Computed values

* oxygen on Os(0001) at -5% strain: PET-MAD (a learned potential) adsorption energy ΔE_O at θ = 1/4 ML -2.93 eV, O adsorption energy (θ = 1/4 → 1/2 ML) -2.78 eV, differential O adsorption energy from 1/2 to 1 ML -2.01 eV, frequency of the oxygen vibration normal to the surface at 1/4 ML coverage 557 cm-1
* O/Ni(1 ML)/Cu/Ni(111) system subjected to +2% strain: HSE06 (our DFT code) adsorption energy ΔE_O at θ = 1/4 ML -2.22 eV, work function change at 1/4 ML 1.24 eV
* oxygen on a monolayer of Ni on Zn on Ni(111) at +5% strain: PET-MAD (a learned potential) adsorption energy ΔE_O at θ = 1/4 ML -3.73 eV, O adsorption energy (θ = 1/4 → 1/2 ML) -2.82 eV, differential O adsorption energy from 1/2 to 1 ML -1.21 eV, frequency of the oxygen vibration normal to the surface at 1/4 ML coverage 507 cm-1
* O/Al(1 ML)/Au/Al(111) system subjected to +10.5% strain: PET-MAD (a learned potential) adsorption energy ΔE_O at θ = 1/4 ML -5.31 eV, O adsorption energy (θ = 1/4 → 1/2 ML) -5.92 eV, differential O adsorption energy from 1/2 to 1 ML -6.61 eV, frequency of the oxygen vibration normal to the surface at 1/4 ML coverage 388 cm-1
* -3%-strained aluminum (111) surface with adsorbed O atoms: HSE06 (VASP) adsorption energy ΔE_O at θ = 1/4 ML -4.25 eV, O adsorption energy (θ = 1/4 → 1/2 ML) -4.52 eV, differential O adsorption energy from 1/2 to 1 ML -4.69 eV, work function change at 1/4 ML 0.40 eV
* O* on Ti(0001): r2SCAN (our DFT code, free layers: 2, k points: 12, layers: 4) adsorption energy ΔE_O at θ = 1/4 ML -6.39 eV, frequency of the oxygen vibration normal to the surface at 1/4 ML coverage 473 cm-1
* O/Pt/Pt/Nb(110) at +2% strain: PET-MAD (a learned potential) adsorption energy ΔE_O at θ = 1/4 ML -2.84 eV, O adsorption energy (θ = 1/4 → 1/2 ML) -2.11 eV, differential O adsorption energy from 1/2 to 1 ML -0.984 eV, frequency of the oxygen vibration normal to the surface at 1/4 ML coverage 350 cm-1
* +7%-strained ruthenium (0001) surface with adsorbed O atoms: r2SCAN (our DFT code, free layers: 2, k points: 12, layers: 4) adsorption energy ΔE_O at θ = 1/4 ML -3.34 eV, frequency of the oxygen vibration normal to the surface at 1/4 ML coverage 423 cm-1
* oxygen on Pt(111) at -4.8% strain: PET-MAD (a learned potential) adsorption energy ΔE_O at θ = 1/4 ML -1.70 eV, O adsorption energy (θ = 1/4 → 1/2 ML) -1.15 eV, differential O adsorption energy from 1/2 to 1 ML 1.09 eV, frequency of the oxygen vibration normal to the surface at 1/4 ML coverage 513 cm-1
* O/Tc(1 ML)/W/Tc(0001) system subjected to +5% strain: PET-MAD (a learned potential) adsorption energy ΔE_O at θ = 1/4 ML -4.84 eV, O adsorption energy (θ = 1/4 → 1/2 ML) -4.70 eV, differential O adsorption energy from 1/2 to 1 ML -3.94 eV, frequency of the oxygen vibration normal to the surface at 1/4 ML coverage 482 cm-1
* oxygen adsorbed on a single atomic layer of nickel on hafnium (0001) subjected to -2% strain: PET-MAD (a learned potential) adsorption energy ΔE_O at θ = 1/4 ML -5.67 eV, O adsorption energy (θ = 1/4 → 1/2 ML) -4.56 eV, differential O adsorption energy from 1/2 to 1 ML -0.749 eV, frequency of the oxygen vibration normal to the surface at 1/4 ML coverage 356 cm-1
* oxygen adsorbed on a single atomic layer of cobalt on copper (111) subjected to +4% strain: PET-MAD (a learned potential) adsorption energy ΔE_O at θ = 1/4 ML -4.98 eV, O adsorption energy (θ = 1/4 → 1/2 ML) -4.24 eV, differential O adsorption energy from 1/2 to 1 ML -3.35 eV, frequency of the oxygen vibration normal to the surface at 1/4 ML coverage 476 cm-1
* O/Re(1 ML)/Ru/Re(0001) system subjected to +1% strain: PET-MAD (a learned potential) adsorption energy ΔE_O at θ = 1/4 ML -4.66 eV, O adsorption energy (θ = 1/4 → 1/2 ML) -4.62 eV, differential O adsorption energy from 1/2 to 1 ML -3.89 eV, frequency of the oxygen vibration normal to the surface at 1/4 ML coverage 528 cm-1
* oxygen on a monolayer of Ag on Au(111) at +2% strain: PET-MAD (a learned potential) adsorption energy ΔE_O at θ = 1/4 ML -1.55 eV, O adsorption energy (θ = 1/4 → 1/2 ML) -0.393 eV, differential O adsorption energy from 1/2 to 1 ML 0.84 eV, frequency of the oxygen vibration normal to the surface at 1/4 ML coverage 351 cm-1
* O* on Cr(110): the mean of r2SCAN and BEEF-vdW adsorption energy ΔE_O at θ = 1/4 ML -4.53 eV, O adsorption energy (θ = 1/4 → 1/2 ML) -3.77 eV, differential O adsorption energy from 1/2 to 1 ML -2.82 eV, work function change at 1/4 ML 0.059 eV, frequency of the oxygen vibration normal to the surface at 1/4 ML coverage 527 cm-1, ΔE for exchanging the top two layers in the presence of oxygen 0.00 eV atom⁻¹
* +4%-strained iridium (111) surface with adsorbed O atoms: the mean of r2SCAN and BEEF-vdW adsorption energy ΔE_O at θ = 1/4 ML -1.99 eV, work function change at 1/4 ML 0.01 eV, frequency of the oxygen vibration normal to the surface at 1/4 ML coverage 416 cm-1, ΔE for exchanging the top two layers in the presence of oxygen 0.00 eV atom⁻¹
* +1.5%-strained rhodium (111) surface with adsorbed O atoms: r2SCAN (our DFT code) adsorption energy ΔE_O at θ = 1/4 ML -1.98 eV, O adsorption energy (θ = 1/4 → 1/2 ML) -1.60 eV, differential O adsorption energy from 1/2 to 1 ML -0.867 eV, frequency of the oxygen vibration normal to the surface at 1/4 ML coverage 456 cm-1
* O adsorbed on monolayer Rh on Os/Pt(111): the mean of r2SCAN and BEEF-vdW adsorption energy ΔE_O at θ = 1/4 ML -1.89 eV, O adsorption energy (θ = 1/4 → 1/2 ML) -1.40 eV, differential O adsorption energy from 1/2 to 1 ML -0.677 eV, work function change at 1/4 ML 0.81 eV, frequency of the oxygen vibration normal to the surface at 1/4 ML coverage 443 cm-1, ΔE for exchanging the top two layers in the presence of oxygen -0.10 eV atom⁻¹
* O_ads on V(110) covered with one monolayer of Al: HSE06 (our DFT code, free layers: 2, k points: 12, layers: 4, vacuum ang: 17) adsorption energy ΔE_O at θ = 1/4 ML -4.15 eV, O adsorption energy (θ = 1/4 → 1/2 ML) -4.09 eV, differential O adsorption energy from 1/2 to 1 ML -4.54 eV, work function change at 1/4 ML 0.44 eV
* oxygen on a monolayer of Al on Ir(111) at +4% strain: the mean of r2SCAN and BEEF-vdW adsorption energy ΔE_O at θ = 1/4 ML -4.92 eV, O adsorption energy (θ = 1/4 → 1/2 ML) -4.98 eV, differential O adsorption energy from 1/2 to 1 ML -5.36 eV, work function change at 1/4 ML 0.09 eV, frequency of the oxygen vibration normal to the surface at 1/4 ML coverage 465 cm-1, ΔE for exchanging the top two layers in the presence of oxygen 0.99 eV atom⁻¹
* O* on Y(0001): r2SCAN (our DFT code, four layers) adsorption energy ΔE_O at θ = 1/4 ML -6.63 eV, work function change at 1/4 ML 0.14 eV, frequency of the oxygen vibration normal to the surface at 1/4 ML coverage 210 cm-1
* oxygen on Zr(0001) at -1.3% strain: the mean of r2SCAN and BEEF-vdW adsorption energy ΔE_O at θ = 1/4 ML -5.96 eV, O adsorption energy (θ = 1/4 → 1/2 ML) -5.79 eV, differential O adsorption energy from 1/2 to 1 ML -5.13 eV, ΔE for exchanging the top two layers in the presence of oxygen 0.00 eV atom⁻¹
* O/Mg(1 ML)/Au/Mg(0001) system subjected to -3% strain: PET-MAD (a learned potential) adsorption energy ΔE_O at θ = 1/4 ML -5.40 eV, O adsorption energy (θ = 1/4 → 1/2 ML) -5.59 eV, differential O adsorption energy from 1/2 to 1 ML -5.23 eV, frequency of the oxygen vibration normal to the surface at 1/4 ML coverage 303 cm-1
* +2%-strained technetium (0001) surface with adsorbed O atoms: PET-MAD (a learned potential) adsorption energy ΔE_O at θ = 1/4 ML -4.87 eV, O adsorption energy (θ = 1/4 → 1/2 ML) -4.48 eV, differential O adsorption energy from 1/2 to 1 ML -4.05 eV, frequency of the oxygen vibration normal to the surface at 1/4 ML coverage 514 cm-1
* O/Ir/Ir/Os(0001) at -4.2% strain: PET-MAD (a learned potential) adsorption energy ΔE_O at θ = 1/4 ML -2.76 eV, O adsorption energy (θ = 1/4 → 1/2 ML) -2.23 eV, differential O adsorption energy from 1/2 to 1 ML -0.562 eV, frequency of the oxygen vibration normal to the surface at 1/4 ML coverage 556 cm-1
* O-covered Be–Co–Be(0001) surface: PET-MAD (a learned potential) adsorption energy ΔE_O at θ = 1/4 ML -4.97 eV, O adsorption energy (θ = 1/4 → 1/2 ML) -4.91 eV, differential O adsorption energy from 1/2 to 1 ML -2.16 eV, frequency of the oxygen vibration normal to the surface at 1/4 ML coverage 519 cm-1
* O/W/W/Mo(110) at +2% strain: r2SCAN (our DFT code) adsorption energy ΔE_O at θ = 1/4 ML -4.32 eV, work function change at 1/4 ML 0.01 eV
* oxygen on a monolayer of Ta on Ir on Ta(110) at -2% strain: the mean of r2SCAN and BEEF-vdW adsorption energy ΔE_O at θ = 1/4 ML -5.24 eV, O adsorption energy (θ = 1/4 → 1/2 ML) -4.79 eV, differential O adsorption energy from 1/2 to 1 ML -4.00 eV, work function change at 1/4 ML -0.25 eV, frequency of the oxygen vibration normal to the surface at 1/4 ML coverage 496 cm-1, ΔE for exchanging the top two layers in the presence of oxygen 1.3 eV atom⁻¹
* +3.6%-strained molybdenum (110) surface with adsorbed O atoms: PET-MAD (a learned potential) adsorption energy ΔE_O at θ = 1/4 ML -5.07 eV, O adsorption energy (θ = 1/4 → 1/2 ML) -4.91 eV, differential O adsorption energy from 1/2 to 1 ML -4.32 eV, frequency of the oxygen vibration normal to the surface at 1/4 ML coverage 447 cm-1
* +2%-strained gold (111) surface with adsorbed O atoms: the mean of r2SCAN and BEEF-vdW adsorption energy ΔE_O at θ = 1/4 ML -0.222 eV, work function change at 1/4 ML 0.65 eV, frequency of the oxygen vibration normal to the surface at 1/4 ML coverage 341 cm-1, ΔE for exchanging the top two layers in the presence of oxygen 0.00 eV atom⁻¹
* O/Al(1 ML)/Rh/Al(111) system subjected to -4.5% strain: BEEF-vdW (VASP) adsorption energy ΔE_O at θ = 1/4 ML -4.30 eV, O adsorption energy (θ = 1/4 → 1/2 ML) -4.34 eV
* oxygen on Nb(110) at -2% strain: r2SCAN (VASP, free layers: 2, k points: 12, layers: 4) adsorption energy ΔE_O at θ = 1/4 ML -4.85 eV, O adsorption energy (θ = 1/4 → 1/2 ML) -4.66 eV, work function change at 1/4 ML -0.11 eV, frequency of the oxygen vibration normal to the surface at 1/4 ML coverage 481 cm-1